crystal & space group & system & functional & remark & result \\
\hline
cubic Zn7MgSe8 & F-43m & Si_Zn, an ordered alloy, on the 24g site with 4 Se neighbours at a mean 2.46 Å & r2SCAN & - & number of unpaired electrons per defect of charge +2 0.0; number of unpaired electrons per defect of charge +1 1; number of unpaired electrons per defect of charge 0 0.0 \\
hafnon (HfSiO4) & - & La_Hf–P_Si center, charge -1, spin 1/2, about C1 symmetry, nucleus: La with 8 O at 2.31 to 2.49 Å, part of the defect, 3.84 Å from the atom with the most spin & PBEsol on HSE06 geometries & this charge is never the stable one; the isotropic part lacks core polarization & isotropic HFCC for lanthanum-139 4.81 MHz; ¹³⁹La dipolar hyperfine term A_dip (A∥ = A_iso + 2A_dip) 0.57 MHz \\